B2 ScIr(100) slab [Pm-3m, No. 221] by r2SCAN → WF 3.65 eV
NiAs-type MgTe [P63/mmc], Co on Mg's site by the study of a defect (r2SCAN+rVV10, against HSE06's band edges) → defect formation energy at mid-gap under the most favorable growth conditions 0.92 eV